crystal	symmetry	case	theory	remark	result
aqueous conversion of [Cu(C2H3O3)(H2O)] (distorted T-shaped, singlet, ligand bound by 1 alcohol OH and 1 carboxyl O, protonated at coordinated alcohol O) to [Cu(C2H3O3)(H2O)2] (T-shaped, singlet, ligand bound by 1 carboxyl O, protonated at alcohol O)	-	balanced by liquid water; ligand, in any protonation state: glycolate	LC-ωPBE-D3(BJ)/SMD//B3LYP-D4 with no outer waters	not checked against measurements	ΔG° at 25 °C 3.9 kJ/mol
reaction H2* → 2 H* on Al/Cu-terminated η2-CuAl(001) (axes b < c < a)	-	-	optB88-vdW//rev-vdW-DF2	the same calculation in rev-vdW-DF2 missed its lab check	activation barrier relative to the adsorbed reactant 0.47 eV; transition-state energy relative to the gas-phase reactant 0.40 eV
clean Si(001)-2×1, with its top two layers of Ge	-	band of the wag of AsH2 bonded to Ge (one mode per cell) at the reacting site after the step AsH3(g) → AsH2* + H* (at the two atoms of one dimer (bare Ge and bare Ge)), cell area 2.4 nm²	r2SCAN+rVV10	not checked against measurements; the product may have lower forms	infrared intensity per cell for polarization perpendicular to the surface 3.1 km/mol
α-cristobalite SiO2(101) surface with 4.9 single silanol groups/nm²	-	reaction O-H* + [Cu(iPr-amd)]2 → O-Cu2(iPr-amd)* + HiPr-amd (first ligand exchange; iPr-amd = N,N'-diisopropylacetamidinato), 1.63 nm² supercell	r2SCAN+rVV10	this method missed its lab check on barriers	activation energy from the adsorbed state 0.48 eV; energy of the activated complex with the isolated reactants taken as zero -1.20 eV; back-reaction barrier from the surface-bound products 0.06 eV; maximum rise in energy from any state to a later one on the full reaction and desorption profile 1.75 eV
6-layer stack of BN in Ab Ca Ab Bc Ca Ab stacking	-	anion positions in capital letters, lowest atomic plane first	rev-vdW-DF2	not checked against measurements	Δz between the facing atomic planes of layers 1 and 2 (bottom layer = 1) 3.269 angstrom; Δz between the facing atomic planes of layers 2 and 3 (bottom layer = 1) 3.258 angstrom; Δz between the facing atomic planes of layers 3 and 4 (bottom layer = 1) 3.260 angstrom; Δz between the facing atomic planes of layers 4 and 5 (bottom layer = 1) 3.261 angstrom; Δz between the facing atomic planes of layers 5 and 6 (bottom layer = 1) 3.272 angstrom
bulk LaCl3	P63/m	etch reaction LaCl3(s) + 2 SMe2(g) → LaCl3(SMe2)2(g)	RPBE//r2SCAN+rVV10	only r2SCAN+rVV10 has a lab check's verdict	overall reaction energy, normalised to the number of atoms removed 0.27 eV
cation-codoped polar orthorhombic HfO2 containing Ba (3.12% of cation sites) and Nb (6.25% of cation sites)	-	zero stress, one Hf29Nb2BaO64 SQS supercell, coherent switching path through the t-phase	r2SCAN+rVV10	not checked against measurements	barrier height for polarization switching 65.6 meV per formula unit; end-point energy difference of the switching path (final minus initial) at fixed dopant arrangement -7.8 meV per formula unit; ferroelectric polarization Ps along c, half of the total reversal 2P_s 54.1 μC/cm2
HZO (HfZrO4)	Pc, No. 7	H in an interstitial position next to a W atom occupying a Hf lattice site, polar orthorhombic phase, Hf and Zr in alternate (001) planes, charge 0, C1 symmetry, local vibrational mode: the highest of 3, mainly a stretch of W-H	r2SCAN	-	Δω_harm (H→D at the defect) -605.8 cm-1; harmonic isotopic frequency ratio ω_H/ωD (D substituted for the H atom of the defect) 1.408
SiMe3(NMe2) adsorbed on bare amorphous HfO2	-	molecular adsorption, coverage 0.84 nm⁻²	r2SCAN+rVV10	one small patch, and a learned potential made the glass	Bader charge on the adsorbate (net, positive for electron loss) 0.08 e; vacuum energy level shift on adsorption -0.83 eV
pre-reaction complex of the gas-phase ligand exchange RhHCl2 + BH3 → RhH2Cl + BH2Cl	-	triplet multiplicity	ωB97X-D3(BJ)	-	distance between the B and Cl atoms that become bonded in the reaction 3.78 angstrom; Mayer bond order (MBO) of the B–Cl bond created during the reaction 0.04
Si3Ge (P-4m2) with N on 2.08% of the Ge sites (2.5×10²⁰ cm⁻³)	-	ordered alloy, periodic array of neutral dopants, at the undoped r2SCAN lattice, site symmetry m, no spin-orbit coupling	TASK on r2SCAN geometries	not checked against measurements	calculated undoped band-gap energy Eg0 0.756 eV
Ir(110)/m-ZrO2(001) (P21/c)/Ir(110) capacitor under short-circuit boundary conditions	-	thickness 8 cation planes, lattice fixed to that of the polar phase, twofold (a) axis along the long axis of the polar phase, fcc Ir electrodes matched to the film, abrupt single-domain	PBEsol with a finer k-mesh on r2SCAN+rVV10 geometries	not checked against measurements	relative energy E_rel (reference: same electrode/film/electrode stack with a polar film) -41 meV per formula unit